Computed values

## substrate-free brookite-type TiO2 film ((100) orientation, 6 cation layers), Miller indices based on a 9.2 × 5.4 × 5.1 Å unit cell, relaxed in-plane lattice constants, areas taken before relaxation, unpassivated
r²SCAN+rVV10 results
remark: not checked against measurements
mean bond length of O bound to 2 cations (at the surface): 1.83 Å
mean Bader charge of O bound to 2 cations (at the surface): -1.07 e
mean bond length of O bound to 3 cations (at the surface): 1.95 Å
mean Bader charge of O bound to 3 cations (at the surface): -1.17 e

## chlorine transfer from adsorbed SiCl3I to the Si-terminated HfSi(210) surface (b < c < a setting) to form adsorbed SiCl2I
harmonic transition-state theory on RPBE//rev-vdW-DF2 results
remark: it probably has a faster way to split; no saddle was found on the path
log10 of the backward rate constant in s⁻¹ (300 °C, per site at unit coverages): 2.6
log10 of the reaction probability per collision from the gas (300 °C): 0.0

## the gas-phase reaction Co(hfac)2 + H2O → Co(OH)(hfac) + Hhfac, hfac: hexafluoroacetylacetonato
r²SCAN-D4//PBE0-D3(BJ) results
remark: not checked against measurements
reaction enthalpy at 298 K: 132.6 kJ/mol

## missing O atom near the interface of amorphous HfO2 with amorphous InGaZnO4, 2.4 Å from interface 1 on the amorphous InGaZnO4 side
r²SCAN results
remark: one site in one model; one charge is only metastable; includes a wider rearrangement of the stack; a lower structure may be missing; the same calculation in HSE06 missed its lab check
transition level above valence band of amorphous InGaZnO4 (+2/+1): 2.54 eV

## decomposition of adsorbed Zn(C2H5)2 to adsorbed Zn(C2H5) and adsorbed C2H5 on the Ru(0001) surface
harmonic transition-state theory on optB88-vdW//rev-vdW-DF2 results
remark: the same calculation in rev-vdW-DF2 missed its lab check on barriers; it probably has a faster way to split; no saddle was found on the path; a reactant or product has no intact minimum
log10 of the backward rate constant in s⁻¹ (300 °C, per site at unit coverages): 4.1

## CHCHCH(ads) → C2H2(ads) + CH(ads) on mixed-terminated (Ni/Si) NiSi(111)
r²SCAN+rVV10//rev-vdW-DF2 results
remark: the same calculation in rev-vdW-DF2 missed its lab check; a much lower path may exist
activation barrier from the adsorbed reactant: 1.60 eV

## reaction SiH3SiH2* → SiH3* + SiH2* on Mo/Si-terminated tetragonal MoSi2(110)
r²SCAN+rVV10//rev-vdW-DF2 results
remark: not checked against measurements; an adsorbate has partly split
reaction energy (each species adsorbed separately): 0.09 eV

## the gas-phase ion-pair formation e⁻ + AlMe(OMe)2 → AlMe(OMe)⁺ + OCH3⁻ + e⁻
CCSD(T)//ωB97X-D3(BJ) results
remark: not checked against measurements
thermochemical threshold energy at 0 K: 9.85 eV

## bare CoSi2(111), ending in a Si-Co-Si trilayer, N atom (in C6H18N3Sn; bonded to 2 C and Sn) of reacted Sn(NMe2)4 (split into C6H18N3Sn (on Co and Si) and C2H6N (on Si)), coverage 0.91 per nm²
RPBE ΔSCF on r²SCAN+rVV10 geometries results
remark: its lab check passed, but had no case like this; other products may be lower; the hole is probably overscreened in this small cell
core-level N 1s binding energy (from the Fermi level, calibrated to one measured line): 398.23 eV

## gaseous bis(dimethylamino)dimethylsilane (SiMe2(NMe2)2), C atom (bonded to 3 H and N; one of 4 alike), isolated molecule
r²SCAN on r²SCAN+rVV10 geometries results
Bader charge of C (ground state): 0.46 e
Bader charge of C (with the core hole, counting its charge): -0.73 e
range of the initial-state C 1s shifts over the like atoms (highest less lowest): 0.07 eV

## gas-phase reaction Al(CH3CH(CH2)CH3)3 → Al(CH3CH(CH2)CH3)2(CH3) + CH3CHCH2
transition-state theory on ωB97M-V//PBE0-D3(BJ) with Lindemann falloff results
remark: this method missed its lab check on main-group rates
log10 of the rate constant in s⁻¹ (300 °C, in 100 Pa of N2): -0.6

## amorphous In-Zn-O with In:Zn = 1:3, O atom (bonded to 1 In and 3 Zn; 2.80 Å from the defect) at interstitial H (charge -1; as H on metal; nearest metals Zn at 1.7 Å, Zn at 1.7 Å, Zn at 2.6 Å, In at 3.0 Å and Zn at 3.1 Å)
LAK on r²SCAN geometries results
remark: such values missed their lab check; a learned potential made the glass; usually not the lowest form at this charge; includes a lasting rearrangement of the glass
quadrupole coupling C_Q of ¹⁷O: 2.57 MHz

## Mo(CH3NCH2)(N(CH3)2) on Mo(111)
RPBE//rev-vdW-DF2 results
remark: the same calculation in rev-vdW-DF2 missed its lab check
formation energy (against Mo(s), CH4(g), NH3(g) and H2(g)): 3.56 eV

## Au3In (space group Pmmn), (001) top surface, current in that plane and perpendicular to [100], single crystal with fully diffuse surfaces, with the a axis shorter than b
r²SCAN + a Boltzmann size-effect model results
remark: not checked against measurements; its bulk resistivity comes from a calculation that missed its lab check
thin-film resistivity at 295 K (5 nm thick): 19.2 μΩ cm
thin-film resistivity at 295 K (10 nm thick): 15.9 μΩ cm
thin-film resistivity at 295 K (20 nm thick): 13.9 μΩ cm

## OH-terminated amorphous SiO2 (4.1 OH nm⁻²), C atom (in C6H16NSi; bonded to H, N and 2 C; one of 2 alike) of reacted SiH3(NiPr2) (split into C6H16NSi (on O) and H (on Si)), θ = 0.69 nm⁻²
HSE06 ΔSCF on r²SCAN+rVV10 geometries results
remark: its lab check passed, but had no case like this; one small patch, and a learned potential made the glass; the surface is metastable, as it has a lower form; other products may be lower
core-level C 1s binding energy (from the vacuum level of the adsorbate-free surface, calibrated to one measured line): 291.60 eV

## the reaction SiH3SiH2SiH2* → SiH3SiH2* + SiH2* on Sc/Si-terminated ScSi(010) (axes c < a < b)
RPBE//rev-vdW-DF2 results
remark: the program warned about an electronic state
activation barrier from the adsorbed reactant: 0.85 eV

## trigonally bonded (sp²) a-BN, reaction B-N + NH3 → B-NH2 + H-N of one molecule with one B-N bond, representative scissile bond of 1.47 Å, attacked B center 3-fold coordinated by N, departing N 3-fold by B, angled 110° and 122° from that bond
r²SCAN+rVV10 results
remark: this method missed its lab check on reaction energies; the glass is a bond-switching model; other bonds change too; the attacked bond doesn't fully break
free energy of reaction (each gas at 1 bar, 25 °C): 1.15 eV
free energy of reaction (each gas at 1 bar, 400 °C): 1.84 eV
free energy of reaction (each gas at 1 bar, 900 °C): 2.72 eV

## HfSiO4 with an amorphous structure, reaction Hf-O + HCl → Hf-Cl + H-O of one molecule with one Hf-O bond, one typical site with d(Hf–O) = 2.16 Å, CN(attacked Hf) = 7 O, CN(leaving O) = 1 Si + 2 Hf, angles at O = 91° and 137° to this bond
PBE0-D3(BJ) on r²SCAN+rVV10 geometries results
remark: barely checked against measurements; a learned potential made the glass; probably about 0.2 eV too low, to judge by coupled cluster on molecules; the search is unsure in glasses with a metal; the attacked bond doesn't fully break
transition-state energy (relative to the free gas and the empty glass): 0.47 eV
activation barrier (from the molecule's lowest state beside the bond): 0.47 eV

## elementary step AlH(CH3)2Cl* + TaCl4* → Ta(CH3)Cl4* + AlH(CH3)Cl* on Al-terminated Al3Ta(110)
RPBE//rev-vdW-DF2 results
remark: this method puts whole depositions too far uphill; the program warned about an electronic state
reaction energy (each species adsorbed separately): 0.66 eV

## GaN, (Ca_{Ga}–V_{N}) defect complex, total spin moment of 1 μB in the +1 charge state and 0 μB in the 0 charge state
HSE06 results
remark: such values missed their lab check
emission width at 0 K (electron capture at charge +1): 0.41 eV

## S⁻ formation from gas-phase TaS2⁻ by neutral loss of TaS
ωB97M-V//ωB97X-D3(BJ) results
remark: not checked against measurements; spin-contaminated; a ground state's spin is unsure
dissociation energy at 0 K: 5.43 eV

## beta-Ga2O3 (space group C2/m), Zr migration by the vacancy mechanism, path: the lowest for long-range travel along one line, on Ga's site, paired with a vacancy of Ga, charge -2
r²SCAN results
remark: depends on the cell's size; not checked against measurements
migration barrier: 2.17 eV

## Ta(NH3)Br5* → Ta(NH2)Br5* + H* on the N-terminated ε-TaN(10-11) surface
RPBE//rev-vdW-DF2 results
remark: this method puts whole depositions too far uphill
reaction energy (each species adsorbed separately): -1.24 eV

## regular Si-Si bond with added NH near the interface of SiO2 on Si(001) (model 2), 1.9 Å deep in Si, measured from interface 1
r²SCAN results
remark: one site in one model; a lower structure may be missing; not checked against measurements
passivation reaction energy (negative if exothermic) exchanging atoms with N2 molecules and H2 molecules (Fermi level at mid-gap of Si): -1.92 eV
passivation reaction energy (negative if exothermic) from NH3, releasing H2 (Fermi level at mid-gap of Si): -0.93 eV